Computed values

Q: What does r2SCAN with HSE06 band edges give for Ta on Sn's site in rutile SnO2 (P42/mnm) (with the pure elements as reservoirs) (remark: not checked against measurements)?
A: The defect formation energy with E_F halfway between the VBM and CBM is -5.28 eV and the favored charge state for the Fermi level at the gap center is 1 e.

Q: What does DFT-HSE06 give for N on O's site next to a vacancy of O in InGaZnO4 (P2/m) (with its cations ordered, on the O site with 2 Ga + 2 Zn neighbours at a mean 2.03 Å and the O site with 3 In + 1 Zn neighbours at a mean 2.12 Å, net spin 1 μB at charge +2 and 0 μB at charge +1, in a metastable form at charge +1) (remark: the pair isn't bound at some charges; such values missed their lab check)?
A: The Franck–Condon shift d_FC in charge state +2, from the geometry of charge state +1 is 1.09 eV, the Huang–Rhys factor S for relaxation in charge state +2 from the geometry of charge state +1 is 44, the effective phonon frequency ħΩ for charge state +2 in the +2/+1 configuration coordinate diagram is 20 meV, the Franck–Condon shift d_FC in charge state +1, from the geometry of charge state +2 is 1.08 eV, the Huang–Rhys factor S for relaxation in charge state +1 from the geometry of charge state +2 is 41 and the effective phonon frequency ħΩ for charge state +1 in the +2/+1 configuration coordinate diagram is 22 meV.

Q: What does HSE06-D3(BJ)//r2SCAN+rVV10 give for H2 adsorbed on a full inhibitor layer of butylphosphonic acid (bound by BuPO3H2 + OH* → PC4H10O3* + H2O; 3.3 per nm²) on amorphous HfO2 surface with an OH density of 6.7 nm⁻² (A = 1.19 nm² per cell) (remark: r2SCAN+rVV10 missed its lab check on layers' densities and losses; one patch of a glass that a learned potential made)?
A: The adsorption energy for molecular (undissociated) adsorption, negative if favourable is -0.03 eV.

Q: What does r2SCAN with a full core hole give for an O atom (neighbours Ga at 1.86 Å (which has 5 O), Zn at 1.87 Å (4 O), In at 2.05 Å (5 O); 2.51 Å from the defect) at an O vacancy (charge +2; the missing O was bonded to 2 In and 2 Zn; nearest metals Zn at 2.2 Å, Zn at 2.4 Å, In at 2.5 Å, In at 2.7 Å and Ga at 2.9 Å) in amorphous multicomponent oxide with In, Ga and Zn cations in a mole ratio of 2:1:1 (remark: such values missed their lab check; a learned potential made the glass; includes a lasting rearrangement of the glass)?
A: The O K-edge XANES onset shift (same atom, with defect minus without) is 0.41 eV and the O K-edge NEXAFS centroid shift referenced to the same atom without the defect is 0.32 eV.

Task: estimate the BEEF-vdW on rev-vdW-DF2 geometries result for an ordered monolayer of the thiol C12H23F3S (R-SH → RS* + ½ H2, R = 12,12,12-trifluorododecyl) on unmodified ruthenium (0001) (remark: this kind of calculation missed its lab check).
Answer: surface coverage that minimizes the energy per molecule (out of 3.17, 3.97 and 4.54) 3.97 molecules/nm²

Q: What does rev-vdW-DF2//r2SCAN+rVV10 give for HBr adsorbed on an amorphous Si2N2O surface terminated with 1.7 NH2, 3.4 OH and 3.4 NH groups per nm² (coverage 0.85 per nm², reacted: split into Br (unbound) and H (on N), 1 Br-H bond opened) (remark: not checked against measurements; one small patch, and a learned potential made the glass; the surface is metastable, as it has a lower form; other products may be lower)?
A: The reactive adsorption energy relative to the gas-phase molecule (negative = exothermic) is -1.12 eV.

Task: estimate the r2SCAN+rVV10 result for the band of the antisymmetric Si-O stretch of O bonded to two Si (one mode per cell) at the reacting site after the step O-H* + SiPh(OMe)3 → O-SiPh(OMe)2* + MeOH on OH-terminated α-cristobalite SiO2(101) with 4.9 single Si-OH groups per nm² (in-plane cell area of 1.6 nm²) (remark: such values missed their lab check in r2SCAN+rVV10; the product may have lower forms).
Answer: harm. freq. 1162 cm^-1 and harmonic frequency of the deuterated isotopologue (D replacing H) 1163 cm^-1

Q: What does optB88-vdW//r2SCAN+rVV10 give for the reaction [C4H11O3P]* + Ru(tmm)(CO)3 → [C4H11O3P]Ru(tmm)(CO)2* + CO (Ru(tmm)(CO)3 = tricarbonyl(trimethylenemethane)ruthenium) at a full inhibitor layer of butylphosphonic acid (bound by BuPO3H2 + OH* → PC4H10O3* + H2O; 3.4 per nm²) on amorphous TiO2 surface with an OH density of 4.1 nm⁻² (A = 1.46 nm² per cell) (remark: not checked against measurements; one patch of a glass that a learned potential made)?
A: The ΔE_rxn (separated reactants → adsorbed products) is 0.38 eV.

Task: estimate the DFT-PBEsol result for Al_6 cluster on the clean Ta-terminated θ-TaN(0001) surface (before reaction with the surface) (remark: the same calculation in r2SCAN+rVV10 missed its lab check).
Answer: energy of the heaped or upright form less the flat-lying form 1.78 eV

Q: What does transition-state theory on ωB97M(2)//PBE0-D3(BJ) give for the gas-phase reaction Ir(iPr-amd)3 + H2O → Ir(OH)(iPr-amd)2 + HiPr-amd (iPr-amd: N,N'-diisopropylacetamidinato) (remark: not checked against measurements; the saddle lies below the separated products; the barrier from the reactants' complex may be much higher)?
A: The log10 of the pseudo-first-order rate coefficient (s⁻¹) at 200 °C under 100 Pa of the co-reactant is -8.4, the log10 of the pseudo-first-order rate coefficient (s⁻¹) at 300 °C under 100 Pa of the co-reactant is -6.6 and the log10 of the pseudo-first-order rate coefficient (s⁻¹) at 400 °C under 100 Pa of the co-reactant is -5.2.

Task: estimate the rev-vdW-DF2//r2SCAN+rVV10 result for the reaction SiH3* → SiH2* + H* (further dissociation; following SiH4 → SiH3* + H*; the grafted Si is bonded to three Rh of the surface) on uncovered Rh(111) surface (A = 0.99 nm² per surface cell) (remark: not checked against measurements; a ligand had already left the adsorbed group, unlike in the equation; its electronic state is in doubt; r2SCAN+rVV10's magnetism here may be an artefact; the starting fragment isn't quite the equation's).
Answer: reaction energy 0.12 eV and reaction energy for forming the product at the most favorable site found 0.00 eV

Task: estimate the DFT-PBEsol result for wurtzite Al0.75Sc0.25N with silicon substituted on 6.25% of cation sites and a compensating cation-vacancy concentration of 2.08% of cation sites ((0001) film, equibiaxial strain 0%, one SQS realization, cell contents Al32Sc12Si3N48) (remark: not checked against measurements).
Answer: c-axis longitudinal acoustic velocity with piezoelectric stiffening 8.89 km s⁻¹

Task: estimate the ωB97M-V/C-PCM//B3LYP-D4 result for the aqueous cleavage of the Ta-O bond of TaO(OH)2-OTaO(OH)2 (a cluster model of Ta2O5) by H2SO4 (3 further explicit waters, etchant at 1 mol/L, its parts already together, a path on which the metal first binds the new group) (remark: this method missed its lab check; the change with temperature is unreliable; the metal has fewer neighbors than in many solids, so may react far more easily than its film; the metal may hold too few waters; ωB97M-V's barriers on metals are below measured ones; forms with a further bridge, which can be much lower, were left out).
Answer: log10 of the pseudo-first-order Eyring rate constant per bond in s⁻¹ at 80 °C and 1 mol/L preassociated etchant 1.2 and log10 of the pseudo-first-order Eyring rate constant per bond in s⁻¹ at 160 °C and 1 mol/L preassociated etchant 3.3

Q: What does DFT-r2SCAN give for off-center O on the Rh site in rhodium monosilicide (RhSi) (Pnma)?
A: The point-defect relaxation volume from a 192-site supercell calculation is 0.2 Å^3, the minimum interatomic distance between the defect atom and Si is 1.73 Å, the displacement of the O defect atom from its site center is 1.20 Å and the Bader charge on the O point-defect atom is -1.79 e.

Q: What does r2SCAN+rVV10 give for oxygen-deficient m-Hf0.75Zr0.25O2, S.G. P21/c, 4.69% of the oxygen sublattice vacant without charge compensation (unstressed, disorder represented by a single Hf24Zr8O61 quasirandom cell)?
A: The average effective coordination number of Hf is 6.6, the average bond length of Hf is 2.126 Å, the average effective coordination number of Zr is 5.8, the average bond length of Zr is 2.130 Å, the average effective coordination number of O is 3.4 and the average bond length of O is 2.128 Å.

Task: estimate the B3LYP-D4/C-PCM result for the cleavage of the Si–O bond by aqueous OH⁻ in the Si(OH)2F-OSi(OH)3 cluster model of SiO2 (associative pathway, 4 additional explicit waters, etchant concentration 1 mol/L) (remark: this method missed its lab check).
Answer: free energy rise between the two structures that determine the ωB97M-V barrier (25 °C) 37.8 kJ/mol